{"formula": "Ta3Nb2Ge4", "sg": "P21/c", "case": "(21-1) surface", "xc": "r²SCAN", "remark": "perhaps lowered by a distortion", "γ_surf [J/m²]": 1.7}
{"formula": "LaMn2Ge2 (1 0 3) surface", "sg": "#139", "xc": "r²SCAN", "γ_surf [J/m²]": 1.0}
{"formula": "BaMg9Ag2 (4 1 1) surface", "sg": "#141", "xc": "r²SCAN", "γ_surf [J/m²]": 0.8}
{"formula": "NaYIrO4", "sg": "Pnma", "case": "(110) surface", "xc": "r²SCAN", "γ_surf [J/m²]": 1.1}